First-principles data

HSE03 predicts that the (110) surface of Ta2S3 (space group P21/m) (8.6 Å film) has a calculated smallest direct gap of 0.497 eV.

HSE predicts that Hg$_{2}$Zn$_{3}$Se$_{4}$Te (space group R3m) has a calculated smallest direct gap of 0.635 eV.

r²SCAN+D3(BJ) gives Na$_{2}$TlPO$_{4}$(100) (space group I-42m) (d$_{slab}$ = 14.1 Å) a calculated smallest direct gap of 2.739 eV.

GGA-PBEsol gives Ga$_{2}$BN$_{2}$P(100) (space group Imm2) (d$_{slab}$ = 4.8 Å) a calculated smallest direct gap of 0.722 eV.

MS-PBEl predicts that zircon-type LuVO$_{4}$ (space group I4$_{1}$/amd) has a calculated smallest direct gap of 3.375 eV. Experimentally, it has a band gap of 3.8 eV (single crystal).

HSE predicts that Fr$_{2}$VOF$_{5}$(100) (space group I4mm) (d$_{slab}$ = 12.7 Å) has a calculated smallest direct gap of 4.735 eV.

GW (G₀W₀@PBEsol) predicts that a two-dimensional crystal of Mo$_{2}$SeS$_{3}$ (space group Pm) (2 layers thick) has a calculated smallest direct gap of 2.017 eV.

LDA predicts that a two-dimensional crystal of AgCrO$_{3}$F (space group C2/m) (layer number N = 1) has a calculated smallest direct gap of 1.952 eV.

HSE gives a two-dimensional crystal of WSeTe (space group Pmmn) (layer number N = 1) a calculated smallest direct gap of 1.647 eV.

HSE predicts that the (110) surface of CsPSSe2 (space group Immm) (11.4 Å film) has a calculated smallest direct gap of 2.588 eV.

HISS+SOC predicts that Pb$_{3}$Zn$_{2}$S$_{2}$Te$_{3}$(010) (space group Cm) (d$_{slab}$ = 8.2 Å) has a calculated smallest direct gap of 1.367 eV.

HISS predicts that a (101) slab of Ca$_{3}$W$_{2}$N$_{6}$ (approximately 8 Å thick, indexed in the ordered unit cell, with As on the outermost N sites) has a calculated smallest direct gap of 1.432 eV.